DFT results

Task: estimate the ωB97M-V/C-PCM//B3LYP-D4 with no outer waters and a literature proton hydration energy result for the aqueous half-reaction [TiF(OH)(H2O)4]²⁺ + e⁻ ⇌ [TiF(OH)(H2O)4]⁺ (remark: the same calculation in ωB97M-V/SMD missed its lab check).
Answer: standard electrode potential relative to the standard hydrogen electrode (SHE) 1.04 V

Q: What does PBE0-D3(BJ)/SMD//B3LYP-D4 with no outer waters and a literature proton hydration energy give for the aqueous half-reaction [Ce(NO3)(H2O)8]³⁺ + e⁻ ⇌ [Ce(NO3)(H2O)7]²⁺ + H2O (ligand, in any protonation state: nitrate) (remark: the same calculation in ωB97M-V/SMD missed its lab check; the method's mean absolute error on like measurements is 0.38 V)?
A: The standard electrode potential relative to the standard hydrogen electrode (SHE) is 2.81 V.